First-principles data

BiSbSeTe2 [#166], 2D slab, 1 layer by r2SCAN+D3(BJ) => ⟨dNN⟩ 3.009 Å, vertical height h between the lowest and highest atoms 7.147 Å, lattice parameter along the a axis 4.237 Å
Fe2Co2Ni intermetallic [#160], (11-20)-oriented surface, 6.2 Å film by HSE12s (remark: doubtful: it includes the strain energy of another functional's geometry) => surface formation energy 1.54 J/m2